rhombohedral SrMgS2O8 (R-3), neutral oxygen self-interstitial (O_i), pure-element reservoirs, 48-atom supercell / PBEsol / ΔEf: 2.7 eV